First-principles data

With hybrid DFT (HSE06), we obtain for a neutral Sc vacancy (site 1 of 2) in MgSc4In3 (Pmma) (32-atom cell, from the pure elements) (remark: doubtful: it includes the strain energy of another functional's geometry) an E$_f$ of 1.56 eV.

With MACE-MPA-0 (machine-learned potential), we obtain for a neutral Ag vacancy in Ca2YAgSe4 (P2/m) (32-atom cell, from the pure elements) an E$_f$ of 0.02 eV.

With DFT (r2SCAN), we obtain for a neutral O vacancy defect (v$_{O}$) (next to 2 Ga and 2 Mg) in Mg$_2$Ga$_3$AlO$_8$ (R3m, No. 160) (28-atom simulation cell, with respect to the elemental phases) an E$_f$ of 5.79 eV.

Calculations on a neutral Se vacancy in Au3VSe4 (P-43m) (32-atom cell, from the pure elements) with DFT (PBEsol) yield an E$_f$ of 1.52 eV.

Calculations on a neutral Ir vacancy defect (v$_{Ir}$) in Mo$_6$IrCu (Pm$\bar{3}$, No. 200) (32-atom simulation cell, with respect to the elemental phases) with r²SCAN+SOC (remark: doubtful: it includes the strain energy of another functional's geometry) yield an E$_f$ of 3.52 eV.

Calculations on a neutral Ga vacancy (site 1 of 4) in Ga4B3As7 (Cm) (42-atom cell, from the pure elements) with DFT (PBEsol) (remark: doubtful) yield an E$_f$ of 1.35 eV.

With PET-OMat-S (machine-learned potential), we obtain for neutral Nb on the Ru site (Nb$_{Ru}$) in Nb$_3$MoRu$_2$ (P4/mmm, No. 123) (24-atom simulation cell, with respect to the elemental phases) an E$_f$ of -0.13 eV.

Calculations on a neutral Ca vacancy defect (v$_{Ca}$) (site 2 of 2) in Sr$_2$Ca$_2$Au (C2/m, No. 12) (30-atom simulation cell, with respect to the elemental phases) with hybrid DFT (HSE06) (remark: doubtful: it includes the strain energy of another functional's geometry) yield an E$_f$ of 0.81 eV.

With optB88-vdW, we obtain for a neutral Zr vacancy defect (v$_{Zr}$) (3-fold site) in Zr$_4$GaN$_3$ (P6$_3$/mmc, No. 194) (48-atom simulation cell, with respect to the elemental phases) (remark: doubtful: it includes the strain energy of another functional's geometry) an E$_f$ of 3.51 eV.

Calculations on a neutral Si vacancy defect (v$_{Si}$) (14-fold site) in ZrTiGeSi$_3$ (C222$_1$, No. 20) (36-atom simulation cell, with respect to the elemental phases) with DFT (r2SCAN) yield an E$_f$ of 2.10 eV.

Calculations on a neutral In vacancy defect (v$_{In}$) in Y$_{10}$In$_3$Sn$_3$ (P$\bar{6}$2m, No. 189) (32-atom simulation cell, with respect to the elemental phases) with PET-OMat-S (machine-learned potential) yield an E$_f$ of 2.34 eV.

Calculations on a neutral I vacancy defect (v$_{I}$) in Rb$_2$NbBr$_4$I$_2$ (I4/mmm, No. 139) (36-atom simulation cell, with respect to the elemental phases) with DFT (r2SCAN) (remark: doubtful: a missing or small moment may come from starting with too little spin, or none) yield an E$_f$ of 2.19 eV.

With r²SCAN+SOC, we obtain for neutral Ca on the Mg site (Ca$_{Mg}$) in Ca$_2$MgAu (P4/mmm, No. 123) (32-atom simulation cell, with respect to the elemental phases) (remark: doubtful: it includes the strain energy of another functional's geometry) an E$_f$ of 0.30 eV.

Calculations on a neutral La vacancy defect (v$_{La}$) (3-fold site) in La$_8$SiSb$_5$ (I$\bar{4}$, No. 82) (28-atom simulation cell, with respect to the elemental phases) with DFT (PBEsol) yield an E$_f$ of 2.28 eV.

Calculations on neutral Ge on the Al site (Ge$_{Al}$) in Sr$_2$AlGeAs (P$\bar{1}$, No. 2) (30-atom simulation cell, with respect to the elemental phases) with r²SCAN+D3(BJ)-ATM (remark: doubtful: it includes the strain energy of another functional's geometry) yield an E$_f$ of 0.58 eV.

Calculations on a neutral O vacancy (5-fold site) in Sr2ScSbO6 (C2/m) (30-atom cell, from the pure elements) with DFT (PBEsol) yield an E$_f$ of 4.18 eV.

With DFT (PBEsol), we obtain for neutral Zr on the Bi site (Zr$_{Bi}$) (site 2 of 2) in CaBi$_2$ZrO$_6$ (R3, No. 146) (30-atom simulation cell, with respect to the elemental phases) an E$_f$ of -4.70 eV.

With MS-B86bl, we obtain for a neutral La vacancy in LaNi3Zn2 (P6/mmm) (36-atom cell, from the pure elements) (remark: doubtful: it includes the strain energy of another functional's geometry) an E$_f$ of 2.09 eV.

With DFT (PBEsol), we obtain for a neutral C vacancy defect (v$_{C}$) (site 3 of 3) in Ge$_7$Si$_2$C$_3$ (Cm, No. 8) (36-atom simulation cell, with respect to the elemental phases) an E$_f$ of -1.09 eV.

Calculations on a neutral Mg-on-La antisite (12-fold site) in MgLa3Ag4 (P4/mmm) (32-atom cell, from the pure elements) with rMS-RPBEl (remark: doubtful: it includes the strain energy of another functional's geometry) yield an E$_f$ of 0.06 eV.

With hybrid DFT (HSE06), we obtain for neutral Si on the Ti site (Si$_{Ti}$) (11-fold site) in Ti$_5$Ge$_2$Si (Fmmm, No. 69) (32-atom simulation cell, with respect to the elemental phases) (remark: doubtful: it includes the strain energy of another functional's geometry) an E$_f$ of 1.32 eV.

Calculations on a neutral Bi vacancy (next to 3 Se and 3 Te) in Bi2Sb4Se3Te6 (P3m1) (45-atom cell, from the pure elements) with r²SCAN+D3(BJ) yield an E$_f$ of 2.25 eV.

With r²SCAN+D3(BJ), we obtain for neutral S on the Se site (S$_{Se}$) (site 2 of 4) in Sn$_4$S$_3$Se$_4$Te (Pm, No. 6) (24-atom simulation cell, with respect to the elemental phases) an E$_f$ of -0.22 eV.

Calculations on a neutral O interstitial in CdZnS2 (P-4m2) (32-atom cell, from the pure elements) with MACE-MPA-0 (machine-learned potential) yield an E$_f$ of -0.01 eV.

Calculations on a neutral Ga vacancy (site 1 of 5) in Ga5Al3P8 (Cm) (32-atom cell, from the pure elements) with DFT-LDA (remark: doubtful: it includes the strain energy of another functional's geometry) yield an E$_f$ of 4.46 eV.

Calculations on a neutral Pd vacancy defect (v$_{Pd}$) (5-fold site) in Ba$_2$Pd$_3$Ga$_4$Sn (C222, No. 21) (30-atom simulation cell, with respect to the elemental phases) with DFT (r2SCAN) yield an E$_f$ of 1.67 eV.

With DFT (PBEsol), we obtain for a neutral Y vacancy defect (v$_{Y}$) (site 2 of 3) in Y$_5$Sc$_3$Sb$_8$ (R$\bar{3}$m, No. 166) (32-atom simulation cell, with respect to the elemental phases) an E$_f$ of 4.67 eV.

Calculations on neutral Ir on the Nb site (Ir$_{Nb}$) (site 1 of 2) in Nb$_2$Mo$_4$IrAl (Pm, No. 6) (32-atom simulation cell, with respect to the elemental phases) with r²SCAN+SOC (remark: doubtful: it includes the strain energy of another functional's geometry) yield an E$_f$ of -0.14 eV.

With MACE-MPA-0+D3(BJ) (machine-learned potential), we obtain for a neutral Cs vacancy defect (v$_{Cs}$) (15-fold site) in Cs$_2$SbSnH (P$\bar{1}$, No. 2) (30-atom simulation cell, with respect to the elemental phases) an E$_f$ of 1.53 eV.

Calculations on a neutral N vacancy defect (v$_{N}$) (site 3 of 4) in Ga$_3$N$_2$As (P3m1, No. 156) (36-atom simulation cell, with respect to the elemental phases) with hybrid DFT (HSE06) (remark: doubtful: it includes the strain energy of another functional's geometry) yield an E$_f$ of 3.01 eV.

With DFT (r2SCAN), we obtain for neutral Cd on the Hg site (Cd$_{Hg}$) (site 2 of 3) in ordered Cd$_{0.5}$Hg$_{0.5}$Se (P3m1, No. 156) (36-atom simulation cell, with respect to the elemental phases) an E$_f$ of -1.03 eV.

With hybrid DFT (HSE06), we obtain for neutral Al on the Cu site (Al$_{Cu}$) in LiCuAl$_2$Se$_4$ (I$\bar{4}$, No. 82) (64-atom simulation cell, with respect to the elemental phases) (remark: doubtful: it includes the strain energy of another functional's geometry) an E$_f$ of 2.63 eV.